BaSr2GaO (P4/mmm)
functional: r²SCAN+rVV10
net spin moment: 0.00 μB/atom

K4MnCl6 (Im-3m)
functional: r²SCAN+U+rVV10
net spin moment: 0.00 μB/atom

ZnVF5 (P21/c)
functional: r²SCAN+U
net spin moment: 0.29 μB/atom

LaFeIn5 (P4/mmm)
functional: r2SCAN meta-GGA
net spin moment: 0.00 μB/atom

SrNi4C (P6/mmm)
functional: r2SCAN meta-GGA
net spin moment: 0.00 μB/atom

LiPbNpBr6 (P-31c)
functional: r²SCAN+rVV10
net spin moment: 0.44 μB/atom

Rb2RhTe3O12 (R-3m)
functional: r2SCAN meta-GGA
net spin moment: 0.00 μB/atom

FrCo5Se8 (C2/m)
functional: r2SCAN meta-GGA
net spin moment: 0.00 μB/atom